Within HSE03, a (10-10) film of CoPt2O6 (about 13 Å thick (on the ordered crystal's own axes), with S for the outermost O) (remark: doubtful: this k-mesh is coarse for a metal) is found to have an electron work function of 6.10 eV. A (001) slab of Ti-Al compound TiAl12 (No. 204) (7.6-Å-thick slab) was studied in hybrid DFT (HSE06), where its electron work function equals 4.22 eV. A (10-10) slab of Zr-Ni-Au-Al compound ZrNiAuAl (approximately 11 Å thick, with Zn on the outermost Au sites) was studied in DFT (r2SCAN), where its electron work function equals 3.64 eV. Within HSE12s, a (001) slab of Lu-Sn compound LuSn2 (around 8 Å in thickness) is found to have an electron work function of 4.00 eV. A (110) slab of tungsten ruthenium germanide (WRuGe2) (No. 225) (4.3-Å-thick slab) was studied in HSEsol+SOC, where its electron work function equals 4.81 eV. Within DFT-PBEsol, a (11-20) film of CsReCl6 (about 14 Å thick (on the ordered crystal's own axes)) is found to have an electron work function of 5.98 eV. A (110) slab of Pt-Hg compound PtHg (around 8 Å in thickness) was studied in DFT-PBEsol, where its electron work function equals 4.87 eV. Within WC, a (10-10) slab of W-Ni compound WNi2 (No. 191) (10.5-Å-thick slab) is found to have an electron work function of 4.92 eV. Within vdW-DF-cx, a (100) slab of AlAsO4 (aluminum orthoarsenate) (No. 65) (12.0-Å-thick slab) is found to have an electron work function of 7.84 eV. A (110) slab of Co-Ag-Cu compound CoAgCu4 (No. 99) (3.7-Å-thick slab) was studied in DFT-PBEsol, where its electron work function equals 4.76 eV. Within MS1, a (010) slab of Y-Pd-Zn compound YPd6Zn5 (t_film ≈ 12 Å, surface ∥ parent {110}_tet, Pt replacing the outermost Pd) is found to have an electron work function of 4.75 eV. Within DFT (r2SCAN), a (001) slab of Au-Sn compound AuSn2 (No. 15) (8.6-Å-thick slab) is found to have an electron work function of 4.51 eV. Within DFT-PBEsol, a (001) slab of Sr-Ag-Bi compound SrAgBi (No. 129) (22.5-Å-thick slab) is found to have an electron work function of 2.42 eV. A (100) slab of tantalum tin selenide (Ta2SnSe4) (No. 44) (3.4-Å-thick slab) was studied in vdW-DF2, where its electron work function equals 4.68 eV. The (110) surface of Y3Cu (P4/mmm) (7.3 Å film) was studied in r2SCAN+SOC, where its electron work function equals 2.93 eV. Within DFT (r2SCAN), a (10-10) slab of C14 MgIr2 (13.4-Å-thick slab) is found to have an electron work function of 4.19 eV. A (11-20) slab of Pt-Ni-Ag compound Pt2NiAg (approximately 8 Å thick, with Cu on the outermost Ag sites) was studied in HSE12 (remark: doubtful), where its electron work function equals 4.57 eV. A (100) slab of Pt-Ag compound PtAg2 (No. 10) (20.8-Å-thick slab) was studied in DFT-PBEsol, where its electron work function equals 4.96 eV. A (001) slab of Ni-Al compound NiAl12 (No. 204) (3.7-Å-thick slab) was studied in HSE12s, where its electron work function equals 3.99 eV. Within hybrid DFT (HSE06), a (101) slab of Ta-Au compound TaAu (~12 Å thick ({111} of the parent cubic lattice), outermost Ta replaced by Zr) is found to have an electron work function of 4.15 eV. Within DFT (r2SCAN), a (010) slab of Ca-Pt-Ga compound CaPtGa2 (approximately 10 Å thick, with Sr on the outermost Ca sites) is found to have an electron work function of 2.25 eV. A (110) slab of Mg-Sc-Fe compound MgSc2Fe (No. 123) (8.8-Å-thick slab) was studied in DFT (LDA), where its electron work function equals 3.82 eV. Within DFT-PBEsol, a (110) slab of AgBr (silver monobromide) (approximately 14 Å thick, with Cs on the outermost Ag sites) is found to have an electron work function of 6.63 eV. Within hybrid DFT (HSE06), the (101) surface of AuAg2S2 (I4/mmm) (10.8 Å film) (remark: doubtful) is found to have an electron work function of 5.77 eV. Within DFT (r2SCAN), a (100) slab of iron cobalt germanide (Fe5Co4Ge) (No. 12) (11.5-Å-thick slab) is found to have an electron work function of 4.31 eV. A (100) slab of francium gallium phosphide (FrGaP) (No. 71) (5.8-Å-thick slab) was studied in DFT-PBEsol, where its electron work function equals 2.82 eV. A (101) slab of Co-Ni-Ga compound CoNi2Ga3 (No. 123) (10.7-Å-thick slab) was studied in r2SCAN+rVV10, where its electron work function equals 4.39 eV. Within DFT-PBEsol, the (10-11) surface of Ti2Ni2Zn3 (R-3m) (10.7 Å film) is found to have an electron work function of 3.40 eV. Within DFT-PBEsol, the (111) surface of L12 TiIr3 (Pm-3m) (8.9 Å film) is found to have an electron work function of 5.14 eV. Within DFT (r2SCAN), a (001) slab of Cr-Al compound CrAl12 (around 8 Å in thickness) (remark: doubtful) is found to have an electron work function of 4.04 eV. A (100) film of Hf2Si (about 10 Å thick, with Nb for the outermost Hf) was studied in vdW-DF3-opt2, where its electron work function equals 3.92 eV. A (110) slab of Ta-Rh-Ga compound TaRh2Ga (No. 123) (4.1-Å-thick slab) was studied in hybrid DFT (HSE06) (remark: doubtful), where its electron work function equals 4.39 eV.